{"formula": "Fe2MoO6", "sg": "Cc", "xc": "r2SCAN+U", "spin-spiral energy gain over the lowest collinear state [meV per magnetic atom]": 9.8, "spin rotation per unit length along the spiral propagation direction [° per nm]": 287, "spin-spiral period [Å]": 13, "angular deviation δθ from collinearity for the nearest twisted spin pair in the magnetic spiral [deg]": 49}
{"formula": "Ba4Sr2Ir3Ta3O18", "sg": "P-3m1", "xc": "r²SCAN", "V/N [Å^3/atom]": 13.2}